Calculated properties

BaCa₅HfO₈ in No. 71 by MACE-MPA-0 (machine-learned potential) -> arithmetic mean of the Voigt and Reuss shear moduli 57.28 GPa, Young's modulus (Voigt–Reuss–Hill average) 142.6 GPa, maximum zone-centre phonon frequency ω_max of the modelled cell 582.1 1/cm, enthalpy of mixing ΔH_mix from the Fm3̄m end members Ba₆HfO₈ and Ca₆HfO₈ 64.16 meV/atom, polycrystalline Poisson's ratio ν (Hill average) 0.245, aggregate compressional wave velocity V_P 6.155 km s⁻¹
Al₃BP₃Sb in No. 156, at p = 2 GPa by HSE06 -> minimum optical phonon frequency ω_min at the Γ point (imaginary modes negative) 40.81 1/cm
Zn₃Ge₃P₃SbAs₂ in No. 8 by r2SCAN -> DOS within ~0.4 eV of E_F 0.056 states/eV per atom, maximum zone-centre phonon frequency ω_max of the modelled cell 376.1 1/cm, enthalpy of mixing ΔH_mix from the R3m end members ZnGePAs and ZnGePSb 0.713 meV/atom
CaZnSe2 in R-3m by HSE06 -> Debye temperature from elastic constants 220.7 K
ordered Mo₀.₅W₀.₅O₃ in No. 85 by B3PW91 -> calculated band gap 2.02 eV
BeZnTe₂ in No. 115, ε_[110] = -1.6%, uniaxial by r2SCAN -> total energy per atom referenced to zero strain 1.190 meV/atom, tension-positive uniaxial stress -0.905 GPa
In₄PNSb₂ in No. 160 by LDA -> calculated band gap 0.00 eV
AlCoRhNi in No. 47 by PBEsol+SOC -> DOS within ~0.2 eV of E_F 1.315 states/eV per atom, largest on-site spin moment 1.386 μB, magnitude of the largest atomic orbital magnetic moment 0.090 μB
Ru₂Ni in No. 164, (0001) biaxial strain, ε = +1.6% by PBEsol -> ρλ figure of merit for basal-plane transport 3.837 10⁻¹⁶ Ω m², ρ_0λ along c 6.429 10⁻¹⁶ Ω m², mean in-plane stress (negative in compression) 9.774 GPa
BeZn3Se2Te2 in Pmm2 by PBEsol -> static k value 10.5
In₃Al₂N₃As₂ in No. 160 by HISS -> calculated band gap 0.00 eV
Cu₂HgIn₂Se₃S₂ in No. 8 by HSE06 -> V/N 24.3 Å3/atom
Pb6S5Te in C2/m by HSE06 -> calculated band gap 0.87 eV
WNbC₂ in No. 25 by MACE-MPA-0 (machine-learned potential) -> V/N 10.9 Å3/atom
Ga in Cmcm, at 9 GPa by mTASK -> DOS within ~0.2 eV of E_F 0.266 states/eV per atom, mean Fermi speed 16.47 10⁵ m/s
VRh₄ in No. 87 by rMS-RPBEl -> DOS within ~0.2 eV of E_F 1.053 states/eV per atom
TaNb₂Pt₃Al₆ in No. 65 by r2SCAN -> DOS within ~0.4 eV of E_F 0.421 states/eV per atom, maximum zone-centre phonon frequency ω_max of the modelled cell 344.3 1/cm
FeCuAl in No. 129 by r2SCAN -> magnetization M 0.76 μB per atom
MgIn₂S₂Te₂ in No. 5 by PBEsol (remark: doubtful) -> hole effective mass (harmonic mean over directions) 0.252 m₀
PN2Br5 in P1 by rVV10 (remark: without LO-TO splitting) -> highest Γ-point phonon frequency 2284 1/cm
Ti₂GaN in No. 166, shear strain of +0.75% between the [11̄00] and [0001] directions by r2SCAN -> average nearest-neighbor distance 2.249 Å, d_min(N–first shell) 2.076 Å, longest N bond length in the first coordination shell 2.081 Å
ZrNi2Cu3 in P6/mmm by PBEsol -> DOS within ~0.2 eV of E_F 0.571 states/eV per atom, arithmetic mean of the Voigt and Reuss shear moduli 75.99 GPa, Young's modulus (Voigt–Reuss–Hill average) 199.3 GPa, elastic stiffness c11 291.4 GPa, elastic stiffness c12 130.7 GPa, elastic stiffness c13 109.5 GPa
In2GaTe3 in P-3m1 by optB86b-vdW -> calculated band gap 0.00 eV
V₉Ti₂Re in No. 65 by LDA -> DOS within ~0.4 eV of E_F 1.485 states/eV per atom